Calculated properties

| Compound | Space group | System | Theory | Remark | Isotropic ²⁷Al HFCC [MHz] | b(²⁷Al) = (A∥ − A_iso)/2 [MHz] |
|---|---|---|---|---|---|---|
| AlN (aluminium nitride) | - | Ga_Al-Y_Al complex, charge +1, spin 1/2, about C1 symmetry, nucleus: Al with 4 N at 1.85 to 1.95 Å, 1.95 Å from the atom with the most spin | PBEsol on HSE06 geometries | the isotropic part lacks core polarization | -13.4 | 0.57 |
| α-Al2O3 | R-3c | Ca on Al's site, charge +1, spin 1, about C1 symmetry, nucleus: Al with 6 O at 1.85 to 1.97 Å, 1.87 Å from the atom with the most spin | HSE06 | the isotropic part lacks core polarization | -5.95 | 0.36 |
| rutile tin(IV) oxide | P4_2/mnm | Al_Sn-Ta_Sn complex, charge +1, spin 1/2, about Cs symmetry, nucleus: Al with 6 O at 1.91 to 2.11 Å, part of the defect, 2.03 Å from the atom with the most spin | PBEsol on HSE06 geometries | the isotropic part lacks core polarization | -14.4 | 0.42 |
| β-trisilicon tetranitride | P6_3/m | Al_Si-Mg_Si complex, charge 0, spin 1/2, about C1 symmetry, nucleus: Al with 4 N at 1.79 to 1.96 Å, part of the defect, 4.65 Å from the atom with the most spin | PBEsol on HSE06 geometries | the isotropic part lacks core polarization | -1.54 | 0.10 |